DFT results

crystal; symmetry; system; method; remark; calculated E_gap [eV]; measured
rhombohedral butter of arsenic (AsCl3); No. 148; at 6 GPa; r2SCAN-L; -; 3.39; -
triclinic C6H8In2O4; No. 2; -; DD-r2SCANH; -; 5.38; -
tetragonal GaZn3Sr; No. 107; +1.5% biaxial strain in the (110) plane; HSE06; -; 0.00; -
hexagonal trititanium aluminide (Ti3Al); No. 194; -2.4% biaxial strain in the (10-10) plane; HSE06; -; 0.00; unstrained Ti3Al (P63/mmc): band gap 0 eV (metallic, no gap)
orthorhombic MoCa2SrN4; No. 31; -; r2SCAN; -; 2.98; -
cubic titanium(III) phosphide (TiP); No. 225; on the lattice of ScP; LDA; -; 0.00; -
cubic Cu16AuAg3Hf4; No. 215; at 4.5 GPa; PBEsol; -; 0.00; -
rhombohedral Pb3BeTe3S; No. 160; -; HSE06; -; 1.06; -
Ag6GeSO8; I41/amd; +3% shear strain between [100] and [001]; HSE06; -; 0.79; -
MgAl2Se4; P-42m; P222 order; B1WC; -; 3.01; -
epsilon-titanium(II) oxide; -; +1.5% biaxial strain in the (0001) plane, other dimensions held; HSE03; -; 0.00; -
orthorhombic V2SiGe; No. 47; -; PBEsol; -; 0.00; -
monoclinic GaAu2LaO4; No. 12; on the lattice of LaAu2AlO4; HSE06; -; 1.99; -
hexagonal SnZnY; No. 194; +1% biaxial strain in the (0001) plane; AM05; -; 0.00; -
triclinic C18H12Cl4; No. 2; -; HSE06+D3(BJ); doubtful: the cell isn't fully relaxed; 2.08; -
rhombohedral NaBrF2; No. 166; -3.6% biaxial strain in the (0001) plane; HSE06; -; 2.92; -